When carborundum (P4₂/mnm) is calculated with GW (G0W0 from HSE06), the computed band gap is 3.23 eV. In experiments on SiC (hexagonal, c = 1.5117 nm, P63mc), the band gap is 2.86 eV (300 K).